When CdAs2 (I4122) is measured, the band gap is 1.0 eV (298 K). HSE06 gives cadmium arsenide (CdAs₂) [Pna2₁] a theoretical energy band gap of 1.65 eV.
r2SCAN predicts that LiSnBi3 [R3m] has a mean atomic volume of 31.2 Å^3/atom.
Boltzmann equation in the hybrid HSE06, with Cu's mass set to 23 predicts that delafossite CuScO2 [R-3m] (temperature: 300, mass of: Cu, mass: 23.0) has a κC/(κP + κC) at T = 300 K (phonon BTE, HSE06, mass substitution on one element) of 0.43 %, a four-phonon scattering fraction for heat-carrying phonons at 300 K (BTE, HSE06, one element's mass changed) of 9.7 %, a phonon mean free path at 50% cumulative lattice thermal conductivity at 300 K (BTE, HSE06, one element's mass changed) of 151.9 nm, an a-axis phonon thermal conductivity κph at T = 300 K from HSE06 Boltzmann transport with one element's mass artificially changed of 28.83 W m⁻¹ K⁻¹, a HSE06 phonon thermal conductivity in the b direction at 300 K from Boltzmann transport theory with one element's mass artificially altered of 28.83 W m⁻¹ K⁻¹ and a c-axis κL at 300 K (HSE06, phonon BTE, one element's mass modified) of 51.30 W m⁻¹ K⁻¹.
r2SCAN predicts that HfTaO₃N(11-1) surface [P2₁] has a γ_surf of 1.51 J/m2.
r²SCAN+U gives chromium tantalum oxide (CrTaO₄) [P2/m] a D_calc of 7.27 g/cm3 and an energy relative to competing phases of 64 meV/atom.
PBEsol gives CaMg2Hg6 [P-3m1] a bulk modulus K of 52 GPa.
r²SCAN+U+rVV10 predicts that O1-CoO2 [P-3m1] has a rigidity modulus of 44 GPa and a Young's modulus of 111 GPa.
r²SCAN+rVV10 predicts that sodium indium antimonide (NaInSb₂) [P-42₁m] (temperature: 300) has a lattice thermal conductivity along the c axis at 300 K (BTE, r2SCAN) of 0.56 W m⁻¹ K⁻¹.